Calculated properties

When monoclinic K2Na2Cu4Te3Se (space group Cm) is calculated with HSE06, the average distance between Te and its 3 nearest neighbours is 2.560 Å and the average distance between Se and its 3 nearest neighbours is 2.463 Å.

We ran r²SCAN+rVV10 on monoclinic Zr3Te4Se2 (space group Cm) and found that its average distance between Te and its 3 nearest neighbours is 2.908 Å.

When triclinic HfZrTiTe5S (space group P1) is calculated with r²SCAN+D3(BJ), the average distance between Te and its 3 nearest neighbours is 2.854 Å.

We ran r²SCAN+D3(BJ) on Hg2TeSe (space group Pmn21) and found that its average distance between Te and its 3 nearest neighbours is 2.761 Å.

When In2Sb2Te5Se (space group Pm) is calculated with rVV10, the average distance between Te and its 3 nearest neighbours is 3.075 Å and the average distance between Se and its 3 nearest neighbours is 2.794 Å.

When monoclinic InGa2TeSSe (space group Cm) is calculated with r²SCAN+D3(BJ), the average distance between Te and its 3 nearest neighbours is 2.680 Å and the average distance between S and its 3 nearest neighbours is 2.453 Å.

We ran r²SCAN+D3(BJ) on monoclinic Hf2SnS4Te2 (space group Cm) and found that its average distance between Te and its 3 nearest neighbours is 2.909 Å.

When As2TeSeCl2 (space group P-1) is calculated with rVV10, the average distance between Te and its 3 nearest neighbours is 2.788 Å.

When monoclinic K2ScSbTe2S2 (space group P2/m) is calculated with r2SCAN, the average distance between Te and its 3 nearest neighbours is 2.948 Å and the average distance between S and its 3 nearest neighbours is 2.787 Å.

When orthorhombic Cu2VTe2S2 (space group Cmm2) is calculated with r²SCAN+D3(BJ), the average distance between Te and its 3 nearest neighbours is 2.560 Å.

When monoclinic In2STeSe (space group Cc) is calculated with r2SCAN, the average distance between Te and its 3 nearest neighbours is 2.826 Å and the average distance between Se and its 3 nearest neighbours is 2.654 Å.

We ran r²SCAN+D3(BJ) on monoclinic PdNb2S4Te2 (space group C2/m) and found that its average distance between Te and its 3 nearest neighbours is 2.762 Å.

We ran r²SCAN+D3(BJ) on monoclinic In6TeS5 (space group Cm) and found that its average distance between Te and its 3 nearest neighbours is 2.799 Å and its average distance between S and its 3 nearest neighbours is 2.533 Å.